First-principles data

At the HSE06 level, substitutional C on the O site paired with a H interstitial ($\mathrm{C_{O}}$–$\mathrm{H_{i}}$) in β-Ga$_2$O$_3$ (3-coordinate O site, mean O–Ga bond length 1.91 Å, spin-only moments 0 μB (charge +3) and 1 μB (charge +2), charge +3 in a higher-lying local minimum) (remark: it has rearranged away from the named sites; one charge is never the lowest (negative U); the host also self-traps holes; such energies were too low in their lab check) shows a vertical emission energy if radiative (hole capture at charge +2) of 0.30 eV and a vertical photoionization energy (hole release from charge +3) of 3.52 eV.
According to rev-vdW-DF2, Al(C2H5)3Cl adsorbed on Al/Cu-terminated η2-CuAl(001) (axes b < c < a) has a shortest bond from adsorbate C to surface Al of 2.07 Å, a shortest bond from adsorbate Cl to surface Al of 2.46 Å, a longest Al-C bond length within the adsorbate of 2.24 Å, a longest C-C bond length within the adsorbate of 1.54 Å and a Al-Cl bond length within the adsorbate of 2.30 Å.
At the r²SCAN level, interstitially incorporated Bi in amorphous Cu$_{50}$Ta$_{50}$ (atom relaxed after insertion at the largest voids, unweighted mean over sites) (remark: not checked against measurements; a learned potential made the glass; other atoms move most in some hops) shows a solution energy at the easiest hop's saddle (against bulk Bi) of 2.79 eV.
At the HSE06 ΔSCF level, an N atom (bonded to 1 Al at 1.88 Å and 3 Ga at 1.92 to 1.95 Å; 3.4 Å from the defect's centre; 3.9 Å into the Al0.25Ga0.75N from the interface at the metal face (0001) of Al0.25Ga0.75N) at a Ga dangling bond (backed by three N) with Si in place of the Ga (charge 0; 0.5 Å into the Al0.25Ga0.75N from the interface at the metal face (0001) of Al0.25Ga0.75N) in a stack of SiO2 on the polar faces of Al0.25Ga0.75N (remark: atoms' shifts narrowly missed their lab check; one small model of the interface) shows a core-level N 1s binding-energy shift (relative to the same atom without the defect) of -0.04 eV.
At the PBEsol with a finer k-mesh on r²SCAN+rVV10 geometries level, (001)-oriented polar orthorhombic Hf$_{0.5}$Zr$_{0.5}$O$_2$ (space group Pca2_1) between short-circuited tantalum-terminated TaN(111) electrodes (ordered-alloy film of 8 cation layers, rocksalt TaN strained to the film lattice, monodomain with sharp interfaces, P relative to cubic fluorite, 1/2 F added per outermost cation at the top interface, P directed away from the top electrode) (remark: not checked against measurements; an electrode reconstructed; an electrode reconstructed in the reference capacitor; includes any change in the interface's reconstruction) shows an energy change from the stoichiometric interface (relative to F2 at 0 K, uncorrected) of -3.83 eV per F added.
At the DD-RSH-CAM level, substitutional Ru on the In site (RuIn) in InAlP$_2$ (P$\bar{4}$m2, No. 115) (remark: less sure for a partly filled d or f shell) shows a transition level above valence band (+1/0) of 0.84 eV, a transition level below conduction band (+1/0) of 1.54 eV, a transition level above valence band (0/-1) of 1.42 eV, a transition level below conduction band (0/-1) of 0.95 eV, a transition level above valence band (-1/-2) of 2.03 eV and a transition level below conduction band (-1/-2) of 0.34 eV.
At the r²SCAN+rVV10 on rescaled rev-vdW-DF2 geometries level, substitutional H on the Ni site 3.8 Å below the Ni-terminated δ-Ni$_2$Si(100) surface (b < a < c, H relaxed to the side of the vacancy, includes forming the vacancy) (remark: the same calculation in rev-vdW-DF2 missed its lab check on pure metals; the clean slab may be magnetic) shows a substitution energy (H taken from gaseous ½ H2, Ni returned to ferromagnetic solid Ni) of 1.77 eV.
At the r²SCAN+rVV10 level, WCl$_5$ adsorbate on a hydroxylated Y$_2$O$_3$(111) surface (bixbyite structure) with a bridging OH coverage of 3.1 per nm² (molecular adsorption, coverage 0.52 nm⁻²) (remark: at best metastable, as a reacted form is lower in r2SCAN+rVV10; a bond of the surface opens) shows a net Bader charge on the adsorbate of -0.56 e, a vacuum level shift on adsorption of 1.28 eV and a magnitude of the adsorbate's Hirshfeld spin moment of 1.01 μB.
At the r²SCAN level, an excess Be atom dissolved in fluorosilicate glass (SiOF) at 7% F (net charge 0, mean of per-cell minimum-energy sites) (remark: the glass is a bond-switching model) shows a Bader charge of Be of 1.77 e and a net spin moment of 0.0 μB.
At the LC-ωPBE-D3(BJ)/SMD//B3LYP-D4 level, the aqueous cleavage of the Sc-N bond of Sc(OH)2(H2O)-NHSc(OH)2(H2O) (a cluster model of ScN) by HF with H3O⁺ (3 further explicit waters, etchant at 1 mol/L, its parts already together, a path on which the metal first binds the new group) (remark: this method missed its lab check; the change with temperature is unreliable; the metal has fewer neighbors than in many solids, so may react far more easily than its film; the metal may hold too few waters; ωB97M-V's barriers on metals are below measured ones; forms with a further bridge, which can be much lower, were left out) shows a log10 of the Eyring rate per bond in s⁻¹ (80 °C, 1 mol/L of preassociated etchant) of 5.5.
At the PBEsol ΔSCF on r²SCAN+rVV10 geometries level, a surface O atom (bonded to 3 Hf, and to Si of the adsorbate; 0.9 Å below the adsorbate-free surface's top heavy atom) beside intact adsorbed SiH2(NEt2)2 on OH-terminated m-HfO$_2$($\bar{1}$11) (terminal OH: 2.3 nm⁻², bridging OH: 2.3 nm⁻²) (adsorbed at a surface density of 0.57 × 10¹⁴ per cm²) (remark: its lab check passed, but had no case like this) shows a core-level O 1s binding energy (from the vacuum level of the adsorbate-free surface, calibrated to one measured line) of 536.13 eV and a core-level O 1s binding-energy shift (relative to the substrate's own line) of 0.78 eV.
According to transition-state theory with Eckart tunneling on r²SCAN-D4//ωB97X-D3(BJ), ZnH(C$_2$H$_5$) + SiH$_4$ → ZnH$_2$ + SiH$_3$CH$_2$CH$_3$ (gas-phase ligand exchange) (remark: not checked against measurements) has a log10 of the rate constant in cm³ molecule⁻¹ s⁻¹ (100 °C, high-pressure limit) of -29.7, a log10 of the rate constant in cm³ molecule⁻¹ s⁻¹ (200 °C, high-pressure limit) of -26.2, a log10 of the rate constant in cm³ molecule⁻¹ s⁻¹ (300 °C, high-pressure limit) of -23.9 and a log10 of the rate constant in cm³ molecule⁻¹ s⁻¹ (400 °C, high-pressure limit) of -22.2.
According to binary-encounter-Bethe (BEB) theory on G0W0 levels//ωB97X-D3(BJ), gaseous SiFCl (name: chlorofluorosilylene) (remark: this method missed its lab check) has a peak total electron-impact ionization cross section of 7.40 Å².
According to HSE06 ΔSCF on r²SCAN+rVV10 geometries, a C atom (in a molecule with no bond to the surface; bonded to 2 H, O and C) of intact adsorbed BuOH on β-Si3N4(0001) with 6.0 NH2 and 6.0 NH per nm² (coverage 0.67 per nm²) (remark: its lab check passed, but had no case like this) has a core-level C 1s binding energy (from the vacuum level of the adsorbate-free surface, calibrated to one measured line) of 290.52 eV.
At the HSE06 level, substitutional C on the Al site paired with an Al monovacancy (CAl–VAl) in alpha-Al$_2$O$_3$ (global-minimum configuration found for each charge state) (remark: the spin is unsure; the supercell may bias an open shell's anisotropy; not checked against measurements) shows a lowest principal value of the elastic dipole (positive if it expands the crystal) (charge 0) of 1.6 eV, a middle principal value of the elastic dipole (positive if it expands the crystal) (charge 0) of 4.3 eV and a highest principal value of the elastic dipole (positive if it expands the crystal) (charge 0) of 19.2 eV.
According to DD-PBE0 on HSE06 geometries, substitutional F on the O site paired with substitutional N on the O site (FO–NO) in m-ZrO$_2$ (charge -1, spin 1/2, on the O site with 4 Zr at a mean 2.21 Å and the O site with 3 Zr at a mean 2.09 Å, about C1 symmetry, nucleus: F with 3 Zr at 2.18 to 2.31 Å, part of the defect, 2.18 Å from the atom with the most spin) has an isotropic ¹⁹F hyperfine coupling a of 9.57 MHz, an axial ¹⁹F hyperfine coupling b (A∥ = a + 2b) of 7.13 MHz and a net spin on the atom (in its Voronoi cell) of 0.011 electrons.
At the LAK on r²SCAN geometries level, an O atom (bonded to 2 In and 2 Zn; 2.73 Å from the defect) at an O vacancy (charge +2; the missing O was bonded to 1 In and 3 Zn; nearest metals Zn at 2.2 Å, In at 2.3 Å, Zn at 2.3 Å, Zn at 2.5 Å and Zn at 3.3 Å) in amorphous oxide of In and Zn in the atomic ratio 1:5 (remark: such values missed their lab check; a learned potential made the glass) shows a quadrupole coupling C_Q of ¹⁷O of 2.57 MHz.
According to r²SCAN, Ga substituting for Si near the Si$_3$N$_4$/Al$_{0.25}$Ga$_{0.75}$N interfaces on both polar faces (amorphous Si$_3$N$_4$ on Al$_{0.25}$Ga$_{0.75}$N(0001) (metal polarity), interface 1, 5.6 Å into the Si$_3$N$_4$, N coordination 4) (remark: one site in one model; includes a wider rearrangement of the stack; involves a charge at which the stack's own anions bond to each other; the same calculation in HSE06 missed its lab check) has an effective correlation energy U (charge 0) of 0.30 eV.
According to PBEsol on HSE06 geometries, substitutional P on the Si site paired with substitutional P on the Si site (PSi–PSi) in zircon (ZrSiO$_4$) (charge +1, spin 1/2, about Cs symmetry, nucleus: O with 1 Si at 1.61 Å and 2 Zr at 2.19 to 2.21 Å, 2.21 Å from the atom with the most spin, mean of 2 alike) (remark: this charge is never the stable one) has an isotropic ¹⁷O hyperfine coupling a of 5.18 MHz, an axial ¹⁷O hyperfine coupling b (A∥ = a + 2b) of -1.10 MHz and a net spin on the atom (in its Voronoi cell) of 0.028 electrons.
According to RPBE on r²SCAN geometries, Re diffusion by exchange with a vacancy in V$_2$AlC (P6$_3$/mmc, No. 194) (Al-site substitutional–vacancy pair, vacancy also on the Al site) (remark: not checked against measurements; activation energies built on it missed their lab check) has a migration barrier (within the (001) plane) of 1.32 eV and a top of the highest hop in which the guest moves (above the lowest guest-vacancy pair) of 1.32 eV.
According to r²SCAN, P21/c ZrO$_2$ with 12.5% of the cations replaced by Sc, charge-balanced by O vacancies at 3.12% site concentration (+2% biaxial strain relative to the polar phase's (001) plane, lowest-energy orientation for this phase, one Zr$_{28}$Sc$_4$O$_{62}$ SQS cell) (remark: not checked against measurements) has a mean static permittivity (at fixed strain) of 19.4, a static permittivity normal to the film (at fixed strain, with its long axis in the film's plane and its twofold axis in the film's plane) of 21.2, a mean optical permittivity of 4.73, a lowest principal static permittivity (at fixed strain) of 16.8, a middle principal static permittivity (at fixed strain) of 20.1 and a highest principal static permittivity (at fixed strain) of 21.3.
According to LAK on r²SCAN geometries, an O atom (bonded to 2 In, 1 Ga and 1 Zn; 3.21 Å from the defect) at an O vacancy holding one H (charge +1; as H on metal; the missing O was bonded to 2 Ga and 1 Zn; nearest metals Zn at 1.6 Å, Ga at 1.7 Å, Ga at 3.1 Å, Ga at 3.1 Å and Ga at 3.3 Å) in a-In–Ga–Zn–O with cation ratio In:Ga:Zn = 1:4:1 (remark: such values missed their lab check; a learned potential made the glass) has a quadrupole coupling C_Q of ¹⁷O of 1.73 MHz.
At the r²SCAN level, a C monovacancy paired with a Si monovacancy (VC–VSi) in 4H-SiC (global-minimum configuration found for each charge state) (remark: the spin is unsure; not checked against measurements) shows a lowest principal value of the elastic dipole (positive if it expands the crystal) (charge +1, Fermi level at the valence band top) of -3.1 eV, a middle principal value of the elastic dipole (positive if it expands the crystal) (charge +1, Fermi level at the valence band top) of 0.3 eV and a highest principal value of the elastic dipole (positive if it expands the crystal) (charge +1, Fermi level at the valence band top) of 5.0 eV.
At the ωB97M-V/SMD//B3LYP-D4 level, the third transition state for Si–N bond cleavage by aqueous HF in the silicon nitride cluster model SiF$_3$-N(SiH$_3$)$_2$ (1 further explicit water, etchant at 1 mol/L, associative path; at this point: Si-O forms) shows a Si-N Wiberg bond order (bond to the leaving group) of 0.45, an intrinsic atomic orbital charge on the central Si of 2.04 e, an intrinsic atomic orbital charge on the leaving N of -1.10 e and a Si-O Wiberg bond order (forming bond) of 0.06.